| Crystal | System | Theory | Remark | Result |
|---|---|---|---|---|
| amorphous ternary oxide containing gallium and zinc in a mole ratio of 1 to 5 | O atom (of a hydroxyl; neighbours Zn at 2.07 Å (which has 5 O), Zn at 2.07 Å (5 O), Zn at 2.11 Å (4 O); H at 0.969 Å; 0.97 Å from the defect) at interstitial H (charge -1; as a hydroxyl; nearest metals Zn at 2.4 Å, Zn at 2.5 Å, Zn at 2.6 Å, Zn at 2.6 Å and Zn at 2.8 Å) | r²SCAN | such values missed their lab check; a learned potential made the glass; it may ionize in a larger cell; metals trap two of the electrons, and in HSE06 such forms are almost never as stable as charge +1; includes a lasting rearrangement of the glass | ¹⁷O C_Q -6.07 MHz; quadrupolar asymmetry parameter η_Q 0.37 |
| amorphous ternary oxide containing gallium and zinc in a mole ratio of 1 to 1 | O atom (bonded to 2 Ga and 1 Zn at 1.84 to 1.91 Å), defect-free quenched configuration #3 | HSE06 on r2SCAN geometries | such values missed their lab check; a learned potential made the glass | ¹⁷O C_Q 6.17 MHz |